First-principles data

reidite (ZrSiO4), B on the Si site, 1/10 substitution; r²SCAN; substitution energy 4.6 eV
α-Zn3P2 (space group P42/nmc, #137), vanadium on the Zn site (site 3 of 3), 1/24 substitution; GGA-PBEsol; substitution energy 0.7 eV
Sr3Hf2O7 (space group Ccce, #68), P on the O site (site 2 of 3), 1/14 substitution; vdW-DF-cx (remark: doubtful: it includes the strain energy of another functional's geometry); substitution energy 6.5 eV
Cu2CdGeTe4 (space group I-42m, #121), Sn on the Te site, 1/16 substitution; HSE (remark: doubtful: it includes the strain energy of another functional's geometry); substitution energy 2.1 eV